{"compound": "monoclinic elemental bismuth (Bi)", "space_group": "No. 12", "method": "r²SCAN+rVV10", "electronic DOS at the Fermi energy normalised by its emptier-side mean": 1.11, "average electronic DOS on the emptier side of EF [per eV per atom]": 0.46}
{"compound": "tetragonal CaScSb", "space_group": "No. 139", "method": "r²SCAN", "electronic DOS at the Fermi energy normalised by its emptier-side mean": 1.1, "average electronic DOS on the emptier side of EF [per eV per atom]": 0.44}